r2SCAN run on Ca2Ag3Ga (Cm) finished: avg. 1NN shell distance (Ag site) = 3.061 Å